## 4-layer WS2 with AbA CaC AcA CaC stacking, stacking listed bottom to top, anions in uppercase
r²SCAN+rVV10 results
remark: not checked against measurements
interlayer E_bind (per interface): 22.48 meV Å⁻²
electrostatic potential offset between vacuum plateaus (top minus bottom): 54.3 mV
2D electric polarization along the upward surface normal: 0.481 pC/m